Computed values

Formula	System	Functional	Remark	Log10 of the reaction probability per collision from the gas (300 °C, if the layer doesn't block it)
MoO2Cl2* dissociation to MoOCl2* + O* on H/Mo(110) with 5.3 H atoms/nm²	1.12 nm² cell	harmonic transition-state theory on RPBE//rev-vdW-DF2	may be too fast, as any rise to the separated fragments isn't counted	0.0
reaction Ru(PhEt)(chd)* → Ru(PhEt)* + chd* on Ru(0001) precovered with 10.1 H per nm²	1.59 nm² cell, PhEt: ethylbenzene, chd: 1,3-cyclohexadiene	harmonic transition-state theory on RPBE//rev-vdW-DF2	the search may have missed a lower arrangement of the layer; only an estimate, as no saddle converged; may be too fast, as any rise to the separated fragments isn't counted	-35.8